First-principles data

When MgCdSeS in P3m1 is calculated with r2SCAN, the net magnetic moment μ is 0.0 μ_B/atom. When Zn₅Te₄Se in Imm2 is calculated with r²SCAN+rVV10, the net magnetic moment μ is 0.0 μ_B/atom. We ran HSE06 on LiScS₂ in R3̄m and found that its net magnetic moment μ is 0.0 μ_B/atom. When Li₃VCl₆ in C2 is calculated with r2SCAN (remark: the magnetic order is undecided), the net magnetic moment μ is 0.2 μ_B/atom.